DFT results

- a 5-atom Co cluster on bare TiN(100), lowest flat-lying form: r2SCAN+rVV10 smallest Co-Co separation within the cluster 2.32 angstrom, d_min to surface N 1.85 angstrom, total Bader charge of the cluster -0.02 e, Σm_Hirshfeld over the cluster atoms (spin only) 9.2 Bohr magnetons, E_adh (vs. isolated cluster at its as-adsorbed geometry, positive if bound) 8.13 eV
- a 6-atom Co cluster on Ru(0001), with a quarter layer of O in hcp hollows (2×2), lowest heaped or upright form: r2SCAN+rVV10 (remark: the slab's magnetism may be an artefact) smallest Co-Co separation within the cluster 2.20 angstrom, d_min to surface O 1.94 angstrom, total Bader charge of the cluster 1.39 e, Σm_Hirshfeld over the cluster atoms (spin only) 12.2 Bohr magnetons, E_adh (vs. isolated cluster at its as-adsorbed geometry, positive if bound) 11.06 eV